Computed values

| Crystal | Space group | Case | Theory | Volume [Å³/atom] |
|---|---|---|---|---|
| Ag2CuTaTe4 | P-42m, no. 111 | at 6 GPa | r²SCAN+D3(BJ)-ATM | 25.6 |
| Al2NP | Pmc2_1, no. 26 | at 4 GPa | DFT-r2SCAN | 14.3 |